Computed values

Fe2O(SO4)2·7H2O [P-1, no. 2] | r2SCAN+U+rVV10 | ΔE_f: -1.30 eV/atom
Cd3O2 [Cc, no. 9] | r²SCAN | ΔE_f: -0.92 eV/atom
CuBiF6 [C2/m, no. 12] | r2SCAN+U+rVV10 | ΔE_f: -2.04 eV/atom
C16H15CdClN2O2S [P-1, no. 2] | r2SCAN+rVV10 | ΔE_f: -0.17 eV/atom
In3K2RbF12 [R-3m, no. 166] | r²SCAN | ΔE_f: -2.89 eV/atom
GaIrNiCo [F-43m, no. 216] | r²SCAN | ΔE_f: -0.17 eV/atom
Zr2CO [R-3m] | r²SCAN | ΔE_f: -1.97 eV/atom
GaRu2Sb [Fm-3m, no. 225] | r²SCAN | ΔE_f: -0.17 eV/atom
Al5Ru [P-62m, no. 189] | r²SCAN | ΔE_f: -0.33 eV/atom
ZrCdBr6 [P-31c, no. 163] | r2SCAN+rVV10 | ΔE_f: -1.38 eV/atom
InZr2Sc [I4/mmm, no. 139] | r²SCAN | ΔE_f: -0.30 eV/atom
AgCu3Pd12 [P4/mmm, no. 123] | r²SCAN | ΔE_f: -0.05 eV/atom
Cu3Au2Zn8 [Cmmm] | r²SCAN | ΔE_f: -0.08 eV/atom
MnMgLi2F6 [R3, no. 146] | r2SCAN+U | ΔE_f: -3.29 eV/atom
NdUH2Br4 [P-6m2] | r2SCAN+rVV10 | ΔE_f: -1.57 eV/atom
Ca3ZnO4 [Pmn21] | r²SCAN | ΔE_f: -2.70 eV/atom
ScPSe3S [P-1] | r2SCAN+rVV10 | ΔE_f: -0.92 eV/atom
YFeGe3 [Cmcm] | r²SCAN | ΔE_f: -0.28 eV/atom
ordered NbGa1.5Al1.5 [P-4m2, no. 115] | r²SCAN | ΔE_f: -0.41 eV/atom
Pt3La2 [Cmce, no. 64] | r²SCAN | ΔE_f: -1.17 eV/atom
IrGaS3 [P21/m, no. 11] | r2SCAN+rVV10 | ΔE_f: -0.58 eV/atom
Ni7UO16B4 [Pnnm, no. 58] | r2SCAN+U | ΔE_f: -2.04 eV/atom
FeZn4Se5 [Cm, no. 8] | r²SCAN | ΔE_f: -0.73 eV/atom
KSmS2O8 [P-1, no. 2] | r²SCAN | ΔE_f: -2.27 eV/atom
BaPt2GeSi [P4/nmm] | r²SCAN | ΔE_f: -0.84 eV/atom
Am3AlNiS7 [P63, no. 173] | r²SCAN | ΔE_f: -1.59 eV/atom
UMn3Na4Se8 [R-3m, no. 166] | r²SCAN | ΔE_f: -1.20 eV/atom
Al9Ni2Mg [I41/amd, no. 141] | r²SCAN | ΔE_f: -0.20 eV/atom
Sn6NiLa2 [Amm2, no. 38] | r²SCAN | ΔE_f: -0.58 eV/atom
AlCu5 [C2/m, no. 12] | r²SCAN | ΔE_f: -0.13 eV/atom
CuFeYSi2 [I-4m2, no. 119] | r²SCAN | ΔE_f: -0.58 eV/atom
CaMnAs2O7 [P21/c] | r2SCAN+U | ΔE_f: -2.06 eV/atom